First-principles data

formula, symmetry, case, theory, remark, result
gas-phase silyl group transfer between TiCl4 and SiHCl3 producing Ti(SiCl3)Cl3 and HCl, -, -, ωB97X-D3(BJ), -, "length of the reacting Ti–Cl bond in the first reactant 2.16 angstrom; Mayer bond order of the first reactant's reacting titanium–chlorine bond 1.20; Hirshfeld charge of Ti in the first reactant 0.42 e; bond distance d(H–Si) (reactant 2, reacting bond) 1.47 angstrom; MBO of the reacting H–Si bond in reactant 2 0.94"
hafnon (HfSiO4), -, "H at an interstitial site, charge 0, spin 1/2, about C2 symmetry, nucleus: Hf with 8 O at 2.11 to 2.29 Å, 2.87 Å from the atom with the most spin, mean of 2 alike", HSE06, this charge is never the stable one; the isotropic part lacks core polarization, ¹⁷⁷Hf A-tensor eigenvalue of smallest magnitude -3.14 MHz; ¹⁷⁷Hf HFC principal value Aii (second largest in magnitude) -3.18 MHz; ¹⁷⁷Hf principal hyperfine coupling constant (largest in magnitude) -3.37 MHz
"(Na, Y)-codoped w-ZnO with Na on 8.33% and Y on 8.33% of cation sites", -, "zero external stress, random alloy modelled by one Zn40Na4Y4O48 SQS, no domain walls", r2SCAN+rVV10, not checked against measurements, stiffness coefficient C11 173 GPa; stiffness coefficient C12 113 GPa; stiffness coefficient C13 103 GPa; stiffness coefficient C33 158 GPa; stiffness coefficient C44 32 GPa
SnO2 (P42/mnm) doped on the O site at an atomic ratio H/(H + O) = 1.56% (8.6×10²⁰ cm⁻³), -, "periodic charge-neutral doping, pristine r2SCAN lattice constants, SOC not included", HSE06 on r2SCAN geometries, not checked against measurements, "M_rms·V_cell for dopant scattering of electrons (q = 0.66 Å⁻¹, states 1.28 eV from Ec) 200 eV Å³"
H3O⁺-promoted hydrolysis of the Si–N bond of the Si3N4 model cluster SiF3-NH2 in water, -, "explicit solvation by 3 further H2O, 1 mol dm⁻³ etchant, by an associative mechanism", r2SCAN-D4/SMD//B3LYP-D4, "this method missed its lab check; probably too high, as the hydronium must stay beside the bond", "Gibbs free energy of the reactant complex relative to the separated reactants at 25 °C 32.8 kJ mol⁻¹; Gibbs free energy difference ΔG at 25 °C of transition state 1 (Si-O formation accompanied by H transfer) with respect to the sum of the isolated reactants 49.5 kJ mol⁻¹; ΔG of the first intermediate (adduct) vs. separated reactants at 25 °C 32.0 kJ mol⁻¹; Gibbs free energy change from the separated reactants to the second intermediate, an adduct, at 25 °C -21.2 kJ mol⁻¹; Int3 adduct free energy vs. free reactants (25 °C) -31.7 kJ mol⁻¹; Gibbs energy of the fourth transition state relative to the separated reactants (Si-N breaks and 3 H transfers, 25 °C) 13.5 kJ/mol"
4H-SiC, P63mc, "B on Si's site next to B on Si's site, 4H polytype, charge -1, spin 1/2, on the hexagonal site of Si and the hexagonal site of Si, about C1 symmetry, nucleus: C with 4 Si at 1.88 to 1.89 Å, 2.95 Å from the atom with the most spin", PBEsol on HSE06 geometries, -, ¹³C isotropic hyperfine parameter a_iso 9.22 MHz; dipolar ¹³C hyperfine coupling constant T (A∥ = a_iso + 2T) 3.72 MHz; ∫(ρ↑ − ρ↓) dV over the atom's Voronoi cell 0.035 electrons
thiophene adsorbed on amorphous Al2O3 with 7.2 OH per nm², -, "intact molecule, surface coverage 0.90 nm^-2", HSE06-D3//r2SCAN+rVV10, "not checked against measurements; one small patch, and a learned potential made the glass; the surface is metastable, as it has a lower form; a bond of the surface opens", binding energy to the surface (negative if bound) -0.89 eV
cubic Ge, Fd-3m, "substitutional P solute on the Ge site at a coherent (111) twin boundary, net charge 0, dopant plus its carrier, as at high doping levels", r2SCAN (VASP), not checked against measurements, "E_seg at the site nearest the fault plane, negative for binding -0.029 eV; minimum segregation energy among sites near the fault, negative if attractive -0.035 eV"